tetragonal NiAgSi₄ (space group P4/mmm, #123); SevenNet-0 (machine-learned potential); frequency of the lowest Γ-point optical mode (negative values denote imaginary frequencies) -114.0 cm⁻¹